First-principles data

YSi₂(001) [I4₁/amd]/Nd₂O₂Se(01-11) [P-3m1] junction; r²SCAN+rVV10 (remark: this method failed a lab check: work of separation); ideal work of separation (W_sep): 0.96 J/m²
Ni3Ga on amorphous HfO2; DFT-r2SCAN (remark: a learned potential made the glass; this method failed a lab check: effective work function on HfO₂); effective metal work function: 4.164 eV